DFT results

Task: estimate the DFT-r2SCAN result for Ag6GaAl (R-3).
Answer: ε$_{2}$^inter(0.5 eV) 75, ε$_{2}$^inter(0.75 eV) 81, ε$_{2}$^inter(1 eV) 61, ε$_{2}$^inter(1.25 eV) 35, ε$_{2}$^inter(1.5 eV) 22 and ε$_{2}$^inter(2 eV) 14

Task: estimate the DFT-r2SCAN result for Sr$_{4}$GaTaO$_{8}$ (Cmmm).
Answer: electron effective mass along the b axis 0.69 m0, effective mass of electrons along the crystallographic a axis 1.3 m0 and m$_{e}$*[001] 3.6 m0

Task: estimate the DFT-r2SCAN result for Na$_{2}$NiH$_{5}$ (P4/mmm).
Answer: calculated electronic band gap 0.00 eV

Q: What does r²SCAN+rVV10 give for BaSrMgAsP (Cmc2$_{1}$)?
A: The E above hull is 46 meV/atom, the E$_{coh}$ per atom is 3.75 eV/atom and the crystallographic density D$_{x}$ is 4.03 g/cm³.

Q: What does r²SCAN+rVV10 give for C$_{20}$H$_{15}$NO (P$\bar{1}$)?
A: The E(VB) − E(VB−1) is 0.12 eV.

Task: estimate the DFT-r2SCAN result for Cu$_{8}$Ge (I4/mmm).
Answer: K$_{0}$ 156 GPa

Task: estimate the DFT-HSE06 result for trigonal calcium magnesium manganese hydride CaMg2MnH8 (P-3m1, trigonal).
Answer: calculated direct band gap 2.79 eV

Q: What does r²SCAN+rVV10 give for NpHBr$_{5}$ (C2/c)?
A: The ΔE$_{f}$ is -1.19 eV/atom.

Q: What does DFT-r2SCAN give for ordered Ba$_{1.5}$Ca$_{0.5}$Ge (Ibam)?
A: The E above hull is 43 meV/atom, the E$_{coh}$ per atom is 3.30 eV/atom and the crystallographic density D$_{x}$ is 4.36 g/cm³.

Task: estimate the DFT-r2SCAN result for La$_{3}$NdO$_{4}$Se$_{3}$ (Amm2) (remark: 4f levels left out).
Answer: calculated direct band gap 1.84 eV

Task: estimate the DFT-r2SCAN result for CuAg4S2 (R-3m).
Answer: DOS(E$_{F}$) 0.37 per eV per atom

Q: What does r²SCAN + SOC give for LiH$_{2}$SI (Pmma)?
A: The valence-band spin splitting Δ$_{v}$ is 0.00 meV, the spin-splitting coefficient α$_{VB}$ is 0.00 eV Å, the spin-orbit-induced spin splitting in the conduction band is 0.00 meV and the SOC-induced spin-splitting parameter α (conduction band) is 0.00 eV Å.

Q: What does DFT-r2SCAN give for Mn4Ni4GeSi3 (Pm)?
A: The V$_{zz}$ at the Ge nucleus is 1.85 ×10²¹ V/m², the EFG asymmetry parameter η at the Ge site is 0.21, the magnitude of C$_{Q}$(Ge) is 8.78 MHz and the highest Ge NQR frequency is 1.46 MHz.

Task: estimate the DFT-r2SCAN result for Ba4AmO5 (I4).
Answer: magnetization M 0.00 μB per atom

Q: What does DFT-r2SCAN give for Mg$_{5}$In$_{5}$Sn$_{2}$ (C2/m)?
A: The shear elastic modulus is 14.2 GPa, the modulus of elasticity is 38.7 GPa, the Poisson's ratio σ is 0.36, the crystallographic density D$_{x}$ is 5.46 g/cm³, the bulk modulus is 47.2 GPa and the universal elastic anisotropy (A$_{U}$) is 0.38.

Task: estimate the r²SCAN+rVV10 result for C7H5NOS (P-1).
Answer: CB effective mass m$_{e}$* at 7° from the a* direction 2.1 m0 and electron effective mass at 5° from the b axis 4.2 m0